Formula, Symmetry, Case, Theory, Result
tetragonal NaCd2InS4, I-42m, -, r2SCAN+D4, one-third of the trace of the high-frequency dielectric tensor 4.821; static refractive index n(0) averaged over directions 2.196
tetragonal RbBa2SbO, P4/mmm, -, MACE-MPA-0+D3(BJ) (machine-learned potential), formation energy -1.5 eV atom⁻¹
tetragonal CaFeO2, P4/mmm, on the lattice of CaCuO2, r2SCAN, lowest zone-center optical phonon frequency (negative if imaginary) 206.3 1/cm
trigonal Pt5S3Se5Te2, P3m1, at 2 GPa, r2SCAN+D3(BJ), "near-Fermi-level density of states (DOS, window half-width ≈ 0.4 eV) 0.250 states/eV per atom"